Calculated properties

Compound  Symmetry  Theory  Remark  Result  experiment
Sr4Ru3O10  Cmce  r2SCAN meta-GGA  the magnetic order is undecided  maximum local magnetic moment 1.19 μ_B; saturation magnetization 0.32 T; modulus of the electron spin polarization P(E_F) 100 %; FM stabilisation energy against the most favourable competing order 1 meV per magnetic atom  -
monoclinic Lu3Y3NiCuGe4  No. 13  r2SCAN meta-GGA  the magnetic order is undecided  maximum local magnetic moment 0.14 μ_B; saturation magnetization 0.07 T; modulus of the electron spin polarization P(E_F) 17 %  -
hexagonal CsNb7W2Si18N36  No. 187  r2SCAN meta-GGA  -  maximum local magnetic moment 0.30 μ_B; saturation magnetization 0.00 T  -
tetragonal LiCoP  No. 129  r2SCAN meta-GGA  the magnetic order is undecided  maximum local magnetic moment 0.47 μ_B; saturation magnetization 0.13 T; modulus of the electron spin polarization P(E_F) 45 %; FM stabilisation energy against the most favourable competing order 0.0 meV per magnetic atom  -
Ba7Cu4HgIr4O24  P2  r2SCAN+U  -  maximum local magnetic moment 1.06 μ_B; saturation magnetization 0.00 T; FM stabilisation energy against the most favourable competing order -30 meV per magnetic atom  -
triclinic Y11ThTa3TcO28  No. 1  r2SCAN meta-GGA  -  maximum local magnetic moment 1.72 μ_B; saturation magnetization 0.00 T; FM stabilisation energy against the most favourable competing order -2 meV per magnetic atom  -
monoclinic CaCo2Te3O8Cl2  No. 14  r2SCAN+U+rVV10  -  maximum local magnetic moment 2.59 μ_B; saturation magnetization 0.00 T; FM stabilisation energy against the most favourable competing order -3 meV per magnetic atom  -
cubic Fe3Sb  No. 223  r2SCAN meta-GGA  -  maximum local magnetic moment 2.75 μ_B; saturation magnetization 1.64 T; modulus of the electron spin polarization P(E_F) 55 %; FM stabilisation energy against the most favourable competing order 99 meV per magnetic atom  -
monoclinic CdIn15O24  No. 13  r2SCAN meta-GGA  the magnetic order is undecided  maximum local magnetic moment 0.22 μ_B; saturation magnetization 0.02 T; FM stabilisation energy against the most favourable competing order 0.0 meV per magnetic atom  -
AgCu6O8  Pmn21  r2SCAN meta-GGA  the magnetic order is undecided  maximum local magnetic moment 0.51 μ_B; saturation magnetization 0.07 T; modulus of the electron spin polarization P(E_F) 74 %; FM stabilisation energy against the most favourable competing order -14 meV per magnetic atom  -
Ce3Nb2Si3  P63/mcm  r2SCAN meta-GGA  the magnetic order is undecided  maximum local magnetic moment 0.51 μ_B; saturation magnetization 0.14 T; modulus of the electron spin polarization P(E_F) 47 %; FM stabilisation energy against the most favourable competing order 0.1 meV per magnetic atom  -
rhombohedral ZrFe3  No. 166  r2SCAN meta-GGA  -  maximum local magnetic moment 2.63 μ_B; saturation magnetization 1.23 T; modulus of the electron spin polarization P(E_F) 15 %; FM stabilisation energy against the most favourable competing order 125 meV per magnetic atom  -
cubic TiCo6Al  No. 225  r2SCAN meta-GGA  -  maximum local magnetic moment 1.48 μ_B; saturation magnetization 0.92 T; modulus of the electron spin polarization P(E_F) 66 %  -
cubic AcMgNi4  No. 216  r2SCAN meta-GGA  -  maximum local magnetic moment 0.25 μ_B; saturation magnetization 0.10 T; modulus of the electron spin polarization P(E_F) 64 %; FM stabilisation energy against the most favourable competing order 6 meV per magnetic atom  -
orthorhombic ZnNiMnO4  No. 74  r2SCAN+U  -  maximum local magnetic moment 2.64 μ_B; saturation magnetization 0.16 T; FM stabilisation energy against the most favourable competing order -34 meV per magnetic atom  ZnNiMnO4 (spinel, Fd-3m): saturation moment per atom = 0.124 μB
orthorhombic KCo2O4  No. 59  r2SCAN+U  -  maximum local magnetic moment 1.05 μ_B; saturation magnetization 0.00 T; FM stabilisation energy against the most favourable competing order -21 meV per magnetic atom  -
triclinic Fe10Pt17Al3  No. 2  r2SCAN meta-GGA  -  maximum local magnetic moment 3.35 μ_B; saturation magnetization 0.99 T; modulus of the electron spin polarization P(E_F) 42 %; FM stabilisation energy against the most favourable competing order 32 meV per magnetic atom  -
Fe2Ga  Pnma  r2SCAN meta-GGA  -  maximum local magnetic moment 2.66 μ_B; saturation magnetization 1.56 T; modulus of the electron spin polarization P(E_F) 14 %; FM stabilisation energy against the most favourable competing order 113 meV per magnetic atom  -
trigonal MnCo2Si2  No. 164  r2SCAN meta-GGA  -  maximum local magnetic moment 3.14 μ_B; saturation magnetization 0.00 T; modulus of the electron spin polarization P(E_F) 0.00 %; FM stabilisation energy against the most favourable competing order -31 meV per magnetic atom  -
BiNb2O6  C2/c  r2SCAN meta-GGA  the magnetic order is undecided  maximum local magnetic moment 0.23 μ_B; saturation magnetization 0.10 T; FM stabilisation energy against the most favourable competing order 3 meV per magnetic atom  -
tetragonal Hf12Mo4N15  No. 123  r2SCAN meta-GGA  the magnetic order is undecided  maximum local magnetic moment 0.19 μ_B; saturation magnetization 0.00 T; modulus of the electron spin polarization P(E_F) 0.00 %; FM stabilisation energy against the most favourable competing order -1 meV per magnetic atom  -
orthorhombic TiNiAl2  No. 63  r2SCAN+rVV10  the magnetic order is undecided  maximum local magnetic moment 0.33 μ_B; saturation magnetization 0.00 T; modulus of the electron spin polarization P(E_F) 0.00 %; FM stabilisation energy against the most favourable competing order -6 meV per magnetic atom  -
monoclinic manganese(II) orthophosphate  No. 14  r2SCAN+U  the magnetic order is undecided  maximum local magnetic moment 4.25 μ_B; saturation magnetization 0.37 T; FM stabilisation energy against the most favourable competing order -10 meV per magnetic atom  -
cubic FeCo7  No. 225  r2SCAN meta-GGA  -  maximum local magnetic moment 2.93 μ_B; saturation magnetization 2.06 T; modulus of the electron spin polarization P(E_F) 59 %; FM stabilisation energy against the most favourable competing order 182 meV per magnetic atom  -
orthorhombic Ca8PbCu7F32  No. 65  HSE06 hybrid DFT  the magnetic order is undecided  maximum local magnetic moment 0.82 μ_B; saturation magnetization 0.02 T; FM stabilisation energy against the most favourable competing order 0.0 meV per magnetic atom  -
cubic perovskite SrVO3  -  HSE06 hybrid DFT  -  maximum local magnetic moment 0.75 μ_B; saturation magnetization 0.00 T; FM stabilisation energy against the most favourable competing order -66 meV per magnetic atom  -
tetragonal CaMnF4  No. 123  r2SCAN+U  -  maximum local magnetic moment 4.43 μ_B; saturation magnetization 0.00 T; FM stabilisation energy against the most favourable competing order -5 meV per magnetic atom  -
orthorhombic NiPSe  No. 61  r2SCAN meta-GGA  the magnetic order is undecided  maximum local magnetic moment 0.37 μ_B; saturation magnetization 0.00 T; modulus of the electron spin polarization P(E_F) 0.00 %; FM stabilisation energy against the most favourable competing order -2 meV per magnetic atom  -
triclinic MnSc14HfO24  No. 2  PBE0  the magnetic order is undecided  maximum local magnetic moment 4.27 μ_B; saturation magnetization 0.12 T; FM stabilisation energy against the most favourable competing order 0.0 meV per magnetic atom  -
Sc3TlB5  P-3m1  r2SCAN meta-GGA  -  maximum local magnetic moment 0.13 μ_B; saturation magnetization 0.05 T; modulus of the electron spin polarization P(E_F) 8 %  -
triclinic CuHf2V6O18  No. 2  HSE06 hybrid DFT  -  maximum local magnetic moment 0.74 μ_B; saturation magnetization 0.00 T  -
monoclinic MnFe3CoAs4  No. 8  r2SCAN meta-GGA  the magnetic order is undecided  maximum local magnetic moment 3.46 μ_B; saturation magnetization 0.94 T; modulus of the electron spin polarization P(E_F) 7 %; FM stabilisation energy against the most favourable competing order 9 meV per magnetic atom  -